When a single Au adatom at a B step (with a triangular microfacet) of Mg(0001) is calculated with transition-state theory on RPBE with r2SCAN+rVV10's prefactor (remark: the same calculation in r2SCAN+rVV10 missed its lab check on barriers; the adatom is metastable, as it's lower once it enters or rearranges the surface), the step-down hop rate per path at 25 °C is 3.8e+08 s⁻¹, the step-down hop rate per path at 100 °C is 2e+09 s⁻¹, the step-down hop rate per path at 250 °C is 1.4e+10 s⁻¹ and the step-down hop rate per path at 400 °C is 4e+10 s⁻¹.

When an In atom (bonded to 5 O; to 6 O without the defect; 2.39 Å from the defect) at an O vacancy (charge +2; the missing O was bonded to 3 In and 1 Ga; nearest metals In at 2.4 Å, Ga at 2.5 Å, In at 2.5 Å, In at 2.6 Å and Ga at 3.3 Å) in amorphous In-Ga mixed oxide with a molar In-to-Ga ratio of 2:1 is calculated with HSE06 on r2SCAN geometries (remark: such values missed their lab check, which had only other elements; a learned potential made the glass; includes a lasting rearrangement of the glass), the ¹¹⁵In nuclear quadrupole coupling constant (C_Q) is 380 MHz.

When the etch step (*Ge)SiH2(OH) + HF(g) → *GeH + SiH2F(OH)(g) (HF breaking the last Si-Ge back bond) on Ge(111), with one H on each top Ge atom (1.25 nm² cell) is calculated with HSE06-D3(BJ)//r2SCAN+rVV10 with a ωB97M-V cluster correction (remark: r2SCAN+rVV10 missed its lab check on barriers), the activation barrier relative to the adsorbed reactants is 1.68 eV, the transition-state energy relative to the separated reactants is 1.30 eV and the Ea,rev (from adsorbed products) is 2.62 eV.

We ran HSE06 on r2SCAN geometries on a Zn atom (bonded to 5 O and 1 H; to 5 O without the defect; 1.86 Å from the defect) at interstitial H (charge -1; as H on metal; nearest metals Zn at 1.6 Å, Zn at 1.9 Å, In at 2.0 Å, Zn at 2.2 Å and In at 3.4 Å) in amorphous 5:1:6 indium-gallium-zinc oxide (remark: such values missed their lab check; a learned potential made the glass; usually not the lowest form at this charge) and found that its ⁶⁷Zn quadrupole coupling constant (C_Q) is 13.1 MHz.

We ran DFT-HSE06 on the point defect Fe_i in zinc-blende boron arsenide (charge +1, 3 unpaired electrons) (remark: its small supercell probably lowers the symmetry; rough, as its electronic state depends on the k-points) and found that its interatomic separation r(Fe-B) for the 2 B atoms closest to Fe is 2.11 Å, its stretching force constant between iron and each of its 2 nearest boron atoms is 4.4 eV/Å², its Fe–B distance (3rd nearest B atom) is 2.14 Å, its Fe–B stretching force constant for the 3rd nearest B atom is 3.6 eV/Å², its interatomic distance r(Fe–B) to the 4th closest B atom is 2.15 Å and its spring constant along the line from iron to the 4th closest boron atom is 5.6 eV/Å².

We ran PBEsol + Boltzmann transport on MoB (molybdenum monoboride) in I41/amd (remark: the same calculation in r2SCAN missed its lab check) and found that its phonon-limited electrical resistivity along a at 373 K is 16.0 μΩ cm, its phonon-limited electrical resistivity along c at 373 K is 21.3 μΩ cm and its orientationally averaged phonon-limited resistivity at 373 K is 17.5 μΩ cm.

We ran r2SCAN+rVV10//rev-vdW-DF2 on the reaction H2O2* → 2 OH* on Rh(111) precovered with 2.5 Me-amd per nm² (1.57 nm² cell, Me-amd: N,N'-dimethylacetamidinate) (remark: the same calculation in rev-vdW-DF2 missed its lab check on clean surfaces' barriers; the slab's lower magnetic state isn't used) and found that its ETS − EIS, with the adsorbed reactant as initial state is 0.06 eV and its reverse activation barrier from the separately adsorbed products is 3.11 eV.

When SOCl2 adsorbed on Si(111), with one H on each top Si atom (coverage 0.87 per nm², intact) is calculated with r2SCAN+rVV10 (remark: at best metastable, as a reacted form is lower in r2SCAN+rVV10), the E_def(surface) is 0.01 eV, the E_def(adsorbate) is 0.00 eV, the adsorbate-surface interaction energy relative to the deformed fragments is -0.31 eV, the nonlocal correlation contribution to the adsorption energy (dispersion) is -0.22 eV, the ΔZPE of adsorption is 0.01 eV and the ω_max of the adsorbate (harmonic) is 1262 cm⁻¹.

When polar orthorhombic (Pca21) HfO2 with La on 3.12% of the cation sites and P on 3.12% of the cation sites (stress-free, one quasi-random Hf30LaPO64 cell, lowest unconstrained path found for polarization reversal in 32 formula units) is calculated with HSE06 on r2SCAN+rVV10 geometries, the theoretical E_gap (at the transition state) is 5.51 eV.

We ran DFT-PBEsol on diffusion of the Mo self-interstitial along the coincidence interface of tetragonal MoSi2(110) with Ta-terminated WC-type TaN(0001) (matched at 4:9 surface cells, rotated by 0.1°, TaN strained by 2.8% and 2.5%) (remark: the same calculation in r2SCAN missed its lab check; an idealized interface; may depend on the cell's width; the defect's lowest form includes an antisite, and might come apart) and found that its segregation energy relative to the same defect in bulk MoSi2 (negative = favourable) is -3.54 eV.

We ran r2SCAN+rVV10 on a shorted thin-film capacitor of wurtzite-structured Zn0.67Mg0.33O(0001) with Si-terminated CoSi2(111) as top and bottom electrodes (8 cation planes thick, ordered alloy with zigzag chains of the rarer cation, fluorite-type CoSi2 strained to fit the film, single domain) (remark: not checked against measurements; an electrode reconstructed; an interface reacted) and found that its out-of-plane strain at the film center relative to bulk with the same in-plane lattice parameters is 0.2 %.

When an isolated In adatom on Re(0001) is calculated with r2SCAN+rVV10, the nearest-neighbour distance to Re at the saddle point for the most facile hop is 2.80 Å, the height above the topmost atom of the clean surface at the saddle point of the lowest-barrier hop is 2.42 Å, the Bader charge at the saddle point of the lowest-barrier hop is 0.35 e and the abs(ms) of the adatom from Hirshfeld partitioning, saddle point of the lowest-barrier hop is 0.00 μ_B.